Formula, Space group, Case, Method, Remark, Result
α-Al2O3, R-3c, "C on O's site next to Ca on Al's site, charge 0, spin 1/2, about C1 symmetry, nucleus: Al with 5 O at 1.77 to 2.20 Å and 1 C at 1.94 Å, 1.94 Å from the atom with the most spin", r2SCAN on HSE06 geometries, this charge is never the stable one, aluminum-27 nuclear quadrupole coupling eQV_zz/h -8.65 MHz; atomic spin population (Voronoi partitioning) 0.042 electrons
wurtzite aluminum nitride, -, "O–Ti complex (O_N–Ti_Al), charge -1, spin 3/2, about C1 symmetry, nucleus: Al with 4 N at 1.85 to 1.90 Å, 5.23 Å from the atom with the most spin", DFT-HSE06, -, aluminum-27 nuclear quadrupole coupling eQV_zz/h 2.51 MHz; asymmetry parameter of the electric-field-gradient (EFG) tensor 0.87; atomic spin population (Voronoi partitioning) 0.015 electrons; s contribution to the site's PAW-sphere spin magnetisation 0.005 electrons; l = 1 component of the spin population in the atom's PAW sphere 0.005 electrons; d-orbital spin population in the atom's PAW sphere 0.002 electrons
sinoite (disilicon dinitride oxide), -, "Al–P complex (Al_Si–P_Si), charge +1, spin 1/2, about C1 symmetry, nucleus: Al with 1 O at 1.74 Å and 3 N at 1.79 to 1.92 Å, part of the defect, 1.92 Å from the atom with the most spin", r2SCAN on HSE06 geometries, -, aluminum-27 nuclear quadrupole coupling eQV_zz/h 9.63 MHz; atomic spin population (Voronoi partitioning) -0.005 electrons
alpha-quartz silica, -, "Al–Sn complex (Al_Si–Sn_Si), charge 0, spin 1/2, about C1 symmetry, nucleus: Al with 4 O at 1.69 to 1.82 Å, part of the defect, 1.82 Å from the atom with the most spin", PBEsol on HSE06 geometries, "HSE06, which gave the structure, may spread the hole too far", aluminum-27 nuclear quadrupole coupling eQV_zz/h 13.8 MHz; atomic spin population (Voronoi partitioning) -0.009 electrons
cubic diamond (carbon), -, "Al–vacancy complex (Al_C–V_C), charge -2, spin 1/2, about C2h symmetry, nucleus: Al with 6 C at 2.00 to 2.02 Å, part of the defect, 2.02 Å from the atom with the most spin", PBEsol on HSE06 geometries, not a gapped ground state in this method, aluminum-27 nuclear quadrupole coupling eQV_zz/h -2.80 MHz; atomic spin population (Voronoi partitioning) 0.037 electrons
cubic yttrium oxide, -, "Al–N complex (Al_Y–N_O), charge 0, spin 1/2, on the Y site with 6 O at a mean 2.28 Å, about C1 symmetry, nucleus: Al with 3 O at 1.84 to 1.88 Å and 1 N at 1.95 Å, part of the defect, 1.95 Å from the atom with the most spin", DFT-HSE06, -, aluminum-27 nuclear quadrupole coupling eQV_zz/h -5.63 MHz; asymmetry parameter of the electric-field-gradient (EFG) tensor 0.30; atomic spin population (Voronoi partitioning) -0.005 electrons; s contribution to the site's PAW-sphere spin magnetisation -0.004 electrons; l = 1 component of the spin population in the atom's PAW sphere -0.004 electrons; d-orbital spin population in the atom's PAW sphere 0.001 electrons
α-gallium nitride, -, "Al–Ca complex (Al_Ga–Ca_Ga), charge 0, spin 1/2, about C1 symmetry, nucleus: Al with 4 N at 1.84 to 1.91 Å, part of the defect, 5.34 Å from the atom with the most spin", r2SCAN on HSE06 geometries, -, aluminum-27 nuclear quadrupole coupling eQV_zz/h -3.69 MHz; atomic spin population (Voronoi partitioning) 0.000 electrons
rutile tin dioxide, -, "Al–Ga complex (Al_Sn–Ga_Sn), charge -1, spin 1/2, about Cs symmetry, nucleus: Al with 6 O at 1.87 to 2.09 Å, part of the defect, 2.09 Å from the atom with the most spin", r2SCAN on HSE06 geometries, -, aluminum-27 nuclear quadrupole coupling eQV_zz/h -2.85 MHz; atomic spin population (Voronoi partitioning) -0.008 electrons